DFT results

Formula, Symmetry, System, Theory, Remark, Principal ¹⁷O hyperfine value (smallest in size) [MHz], Principal ¹⁷O hyperfine value (middle in size) [MHz], Principal ¹⁷O hyperfine value (largest in size) [MHz], Core-polarization part of the isotropic ¹⁷O hyperfine coupling [MHz]
polar orthorhombic hafnium(IV) oxide, Pca2_1, "Sc_Hf-Ti_Hf, charge 0, spin 1/2, about C1 symmetry, nucleus: O with 1 Ti at 2.03 Å and 2 Hf at 2.08 to 2.16 Å, 2.56 Å from the atom with the most spin", HSE, "a lower, rearranged state exists; the electron may be partly the host's own", 0.66, 1.19, -32.3, 9.36
beta-Ga2O3, C2/m, "Li on Ga's site next to interstitial H, charge 0, spin 1/2, on the Ga site with 4 O at a mean 1.84 Å, about C1 symmetry, nucleus: O with 2 Ga at 1.89 to 2.00 Å and 1 Li at 1.90 Å, with the most spin", HSE, -, 64.2, 67.0, -311, 107
monoclinic ZrO2, P21/c, "Ti on Zr's site next to a vacancy of O, charge -1, spin 1/2, on the O site with 3 Zr at a mean 2.09 Å, about C1 symmetry, nucleus: O with 3 Zr at 2.12 to 2.26 Å and 1 Ti at 2.18 Å, 2.18 Å from the atom with the most spin", HSE, -, -0.57, 2.03, 6.91, -0.44
α-Al2O3, R-3c, "F on O's site next to N on O's site, charge +1, spin 1/2, about C1 symmetry, nucleus: O with 4 Al at 1.87 to 1.97 Å, 2.65 Å from the atom with the most spin", HSE, -, -1.26, -1.29, -12.2, 2.64